Computed values

[r2SCAN+U+rVV10] MoO(PO4) (space group P4/n, #85): distance between the nearest phosphorus and oxygen atoms = 1.53 Å, distance between the nearest molybdenum and oxygen atoms = 1.68 Å
[r2SCAN meta-GGA] ytterbium oxyselenide (Yb2O2Se) (space group P-3m1, #164): distance between the nearest ytterbium and oxygen atoms = 2.23 Å, distance between the nearest ytterbium and selenium atoms = 2.96 Å
[r2SCAN+rVV10] CaCdSn2Se4 (space group P2/m, #10): distance between the nearest cadmium and selenium atoms = 2.88 Å, distance between the nearest calcium and selenium atoms = 2.92 Å, distance between the nearest tin and selenium atoms = 2.98 Å
[r2SCAN+U] 9R-BaMnO3 (space group R-3m): distance between the nearest manganese and oxygen atoms = 1.89 Å, distance between the nearest barium and oxygen atoms = 2.84 Å
[r2SCAN meta-GGA] BaCu2O3 (space group Cmmm): distance between the nearest copper and oxygen atoms = 1.88 Å, distance between the nearest barium and oxygen atoms = 2.78 Å
[r2SCAN+rVV10] Ge5F12 (space group P2_1/c, #14): distance between the nearest germanium and fluorine atoms = 1.76 Å
[r2SCAN+rVV10] Np3O8F2 (space group P-1, #2): distance between the nearest neptunium and oxygen atoms = 1.76 Å, distance between the nearest neptunium and fluorine atoms = 2.25 Å
[r2SCAN+rVV10] Ni3Bi2 (space group P-3m1): nearest-neighbour Ni–Ni distance = 2.42 Å, distance between the nearest nickel and bismuth atoms = 2.62 Å